{"compound": "NiRhAl2", "space_group": "P4/mmm", "method": "r²SCAN", "density of states within about 0.2 eV of the Fermi level [states/eV per atom]": 0.533, "mean Fermi velocity [10⁵ m/s]": 4.874}